DFT results

Q: What does PBE+D3(BJ) give for SrCu₂O₃(1 0 0) [Pmmn] (9.9 Å film) (remark: doubtful: it includes the strain energy of another functional's geometry)?
A: The surface formation energy is 1.1 J/m2.

Q: What does r2SCAN+rVV10 give for NaGeI3 [P21/m]?
A: The calculated minimum direct band gap is 2.087 eV.

Task: estimate the DFT-r2SCAN result for CrCS(1 0 0) [Pmn2₁] (7.2 Å film) (remark: doubtful: the cell's symmetry or starting geometry may have kept it from a lower structure).
Answer: DOS near EF (about ±0.2 eV) 0.393 states/eV per atom

Task: estimate the DFT-PBEsol result for the (10-10) surface of RhCo2 [P-3m1] (6.8 Å film).
Answer: calculated Eg 0.0 eV

Task: estimate the DFT (LDA) result for Zn2SiGeN4 [Pc].
Answer: ρ 5.664 g/cc, ⟨dNN⟩ 1.820 angstrom, lattice parameter a 5.072 angstrom, unit-cell parameter b 5.304 angstrom, c-axis lattice parameter 8.053 angstrom and interaxial angle β in the conventional cell 128.9 °

Q: What does HSE06@PBE give for SnSi₅(0 1 0) [Imm2] (5.9 Å film, hydrogen-capped)?
A: The ionization energy is 4.7 eV.

Q: What does DFT-PBE give for Hf₂S(10-10) [P6₃/mmc] (5.9 Å film)?
A: The DOS near EF (about ±0.2 eV) is 1.228 states/eV per atom.

Measurements on bulk K (bcc, Im-3m) find a band gap of 0 eV (a metal, no gap).
Task: estimate the vdW-DF2 result for the (110) surface of K [Im-3m] (7.4 Å film).
Answer: calculated Eg 0.0 eV